First-principles data

Calculations on the reaction Ni(CH3CH(CH2)CH3)Cl* → NiCl* + CH3CH(CH2)CH3* on Al-terminated NiAl(100) with RPBE//rev-vdW-DF2 (remark: this method puts whole depositions too far uphill) yield a ΔE$_{rxn}$ (species adsorbed separately) of -0.38 eV.
With RPBE//rev-vdW-DF2, we obtain for the reaction NH3* → NH2* + H* on Ru(0001) precovered with 1.9 (MeCp) per nm² (1.59 nm² cell) (remark: not checked against measurements) a ΔE$_{rxn}$ (species adsorbed separately) of -0.14 eV.
Calculations on HCOOH* → COOH* + H* on EtCp-precovered Ir(111) (1.9 EtCp/nm²) (1.61 nm² cell) with optB88-vdW//rev-vdW-DF2 (remark: not checked against measurements) yield a ΔE$_{rxn}$ (species adsorbed separately) of -0.58 eV.
Calculations on the surface reaction AlHF$_2$_ads → AlHF_ads + F_ads on RuAl(110), Al/Ru termination with r2SCAN+rVV10//rev-vdW-DF2 (remark: this method puts whole depositions too far uphill; the slab's lower magnetic state isn't used) yield a ΔE$_{rxn}$ (species adsorbed separately) of 0.53 eV.
Calculations on the reaction H* + H* → H2(g) (recombinative desorption) at two top atoms that face each other across a trough (Si-H and Ge-H) on Si(110):H (1.25 nm² cell) with rev-vdW-DF2//r2SCAN+rVV10 (remark: not checked against measurements) yield a ΔE$_{rxn}$ (separated products) of 1.91 eV, a reaction energy ΔE before by-product desorption, products adsorbed of 1.88 eV and an energy of desorption of the gaseous product of 0.03 eV.
With optB88-vdW//rev-vdW-DF2, we obtain for the reaction Zr(MeCp)* + H* → Zr* + MeCpH* on Al-terminated D023-ZrAl3(110) (MeCpH: 1-methylcyclopentadiene) (remark: this method puts whole depositions too far uphill) a ΔE$_{rxn}$ (species adsorbed separately) of 2.23 eV.
Calculations on the decomposition of surface-bound O$_2$ to 2 surface-bound oxygen atoms on the Rh(100) facet with optB88-vdW//rev-vdW-DF2 (remark: not checked against measurements) yield a ΔE$_{rxn}$ (species adsorbed separately) of -2.43 eV.
With rev-vdW-DF2, we obtain for chlorine loss from adsorbed SiClI (SiClI* → SiI* + Cl*) on the Si/Ti-terminated C54-TiSi$_2$(131) slab with bulk axes a < b < c (remark: not checked against measurements) a ΔE$_{rxn}$ (species adsorbed separately) of -0.54 eV.